Simulation summary

With rVV10, we obtain for V substituting for W (next to 5 S and 1 Te) in W3S4Te2 (Cm) (1 in 9) a substitution energy of -0.45 eV. Calculations on Co substituting for Al (site 5 of 7) in WAl4 (P1) (1 in 24) with PBEsol+DMFT yield a largest paramagnetic-state d-shell local moment at long times of 0.376 μB and a maximum short-time (τ = 0) d-shell moment of 1.432 μB. With DFT-r2SCAN, we obtain for the (010) facet of BaIn2Ga (Amm2) (t_film = 7.6 Å) a work function φ of 3.51 eV. With r²SCAN+rVV10, we obtain for Ti-site Co in A15 Ti3Au (on 1 of 24 sublattice sites) an average DOS within approximately ±0.4 eV of the Fermi level of 0.920 states/eV per atom. Calculations on the (10-10) surface of Rb2LiTiCl6 (P-3m1) (18.1 Å film) with SOGGA yield a work function φ of 3.31 eV. Calculations on SbSeCl (P63mc) with HSE06+D3(BJ) yield a calculated widest band gap in the vicinity of the Fermi level of 1.360 eV and a calculated occupied-unoccupied gap of 1.360 eV. Calculations on Ga8Al4As2BiSb9 (P3m1) (pair arrangement: intermediate) with DFT-r2SCAN yield a pair interaction energy E_int (negative values indicate attraction) of -0.095 eV. Calculations on a neutral Mg-site vacancy in MgGa5 (R32) (supercell size: 24 atoms) with DFT-PBEsol yield an average DOS within approximately ±0.4 eV of the Fermi level of 0.377 states/eV per atom. With r²SCAN+SOC, we obtain for Ti3V2C5 (C2/m) an average DOS within approximately ±0.4 eV of the Fermi level of 0.332 states/eV per atom. Calculations on Sb-site In (4-fold site) in LaCuPdSb2 (Cmme) (on 1 of 12 sublattice sites) with r²SCAN+SOC (remark: doubtful: it includes the strain energy of another functional's geometry) yield a substitution energy of -0.06 eV. Calculations on the (100) facet of Si4CGe3 (I-42m) (t_film = 10.5 Å) with DFT-HSE06 (remark: doubtful: it includes the strain energy of another functional's geometry) yield a surface energy per unit area of 1.52 J m-2. With DFT-PBEsol, we obtain for NbNi14Zn (P4/mmm) an average DOS within approximately ±0.4 eV of the Fermi level of 1.339 states/eV per atom, a spin polarization P close to the Fermi level of -40.84 % and a maximum local spin moment of 0.726 μB.